Simulation summary

formula; space group; method; a-axis lattice constant [Å]; lattice constant c [Å]
Ta2NbSi3C6; P3m1, No. 156; r²SCAN; 3.210; 16.41
VHf3TaS10; P3m1; r2SCAN+D3(BJ); 3.516; 29.09